{"compound": "Ni₄LiSb", "space_group": "C2/m", "method": "r2SCAN", "DOS near E_F (about ±0.2 eV) [states/eV per atom]": 0.761}
{"compound": "Ti2HfNbC4", "space_group": "P4mm", "method": "r2SCAN+SOC", "DOS near E_F (about ±0.2 eV) [states/eV per atom]": 0.225}